First-principles data

The (201) surface of nitrosyl fluoride (NOF) (No. 62) was studied in r2SCAN+rVV10, where its surface formation energy equals 0.15 J/m^2.
Within r²SCAN, a (111)-oriented Y4Si3 surface (No. 220) is found to have a surface formation energy of 1.42 J/m^2.
a (10-13)-oriented VNb3B8 surface (No. 191) was studied in r²SCAN, where its surface formation energy equals 2.34 J/m^2.
Within r²SCAN, a (310)-oriented AlCdSiAs3 surface (No. 20) is found to have a surface formation energy of 0.69 J/m^2.